Calculated properties

With MACE-MPA-0 (machine-learned potential), we obtain for Li2TlAsO4 (space group I-42m) a bulk modulus B_0 of 53 GPa.